DFT results

amorphous SiO2 surface with 4.1 OH groups per nm², band of the antisymmetric deformation of CH3 bonded to Si (4 modes per cell) at the reacting site before the step O-H* + O-SiMe2(NMe2)* → (O)2SiMe2* + HNMe2 (earlier: SiMe2(NMe2)2 binds at O-H and loses NMe2 as HNMe2), 1.5 nm² per periodic cell by DFT-PBEsol (remark: such values missed their lab check in r2SCAN+rVV10; one small patch, and a learned potential made the glass) => intensity-weighted ⟨ν̃_harm⟩ 1379 1/cm